* O adatom on bare RuAl(110): rev-vdW-DF2 closest Al separation at the energetically most favourable adsorption site 1.80 Å, adsorption height at the most stable site, measured from the clean surface's topmost atom 1.09 Å, atoms-in-molecules (AIM) charge at the lowest-energy site -1.18 e, absolute Hirshfeld spin moment of the adatom at its most stable site 0.00 μB